First-principles data

crystal; case; theory; remark; shift on doping of the fourth-lowest level into which the conduction band edge splits (majority spin) [eV]; spectral weight of the fourth-lowest level into which the conduction band edge splits (majority spin) [%]
chlorine-doped 2H-MoSe₂ (P63/mmc) at a doping concentration of 2.0×10²¹ cm⁻³ (6.25% of Se sites); bulk, supercell with neutral dopants, fixed undoped r2SCAN+rVV10 lattice, Wyckoff site symmetry 3m, spin-orbit coupling omitted; HSE06 on r2SCAN+rVV10 geometries; "not checked against measurements; another form is close in energy, and other methods may prefer it; its carriers are neither clearly free nor bound; the conduction band edge is ill-defined"; 0.132; 17